First-principles data

| Crystal | Space group | System | Theory | Remark | Result |
|---|---|---|---|---|---|
| A-type Y2O3 | P-3m1 | W substituting for Y, 1 in 18 | r2SCAN | - | ΔE_sub 7.25 eV |
| cesium bismuth fluoride (Cs2BiF6) | No. 164 | neutral interstitial fluorine, 27-atom cell, from the pure elements | PBEsol | doubtful: a missing or small moment may come from starting with too little spin, or none | E_f -1.32 eV |